Calculated properties

| Formula | System | Method | Remark | Shift of the lowest VBM sublevel (doped − undoped) [eV] | Spectral weight w of the lowest-lying state split from the VB edge [%] | Doping-induced shift of the second-lowest sublevel of the split valence band edge [eV] | Weight of the second-lowest split VBM level in the spectral function [%] |
|---|---|---|---|---|---|---|---|
| SrTiO<sub>3</sub> in the cubic Pm-3m structure with 3.7% of the Ti atoms replaced by Ta (6.2×10²⁰ cm⁻³) | neutral dopants in a periodic supercell, undoped r2SCAN lattice parameters, without SOC | LAK on r2SCAN geometries | not checked against measurements; forms that distort the whole host were lower | -0.152 | 11 | -0.034 | 89 |